DFT results

InGaZnO₄ (amorphous, quench rate = 3 K/ps), O atom (of a hydroxyl; neighbours Zn at 1.97 Å (which has 4 O), Zn at 1.99 Å (5 O); H at 0.972 Å; 0.97 Å from the defect) at interstitial H (charge +1; as a hydroxyl; nearest metals Zn at 2.4 Å, Zn at 2.5 Å, In at 2.7 Å, Ga at 2.7 Å and Zn at 2.8 Å), 1 eV broadening, energy scale calibrated to ZnO's measured peak by LAK with a full core hole on r2SCAN geometries (remark: not checked against measurements; a learned potential made the glass; includes a lasting rearrangement of the glass) → maximum cross-section σ_max of the 1st of 3 O K-edge absorption peaks 1.42 Mb, absolute height of the 2nd of 3 peaks in the oxygen K-edge absorption spectrum 0.57 Mb, photoabsorption cross-section σ at the 3rd of 3 O K-edge peaks 0.49 Mb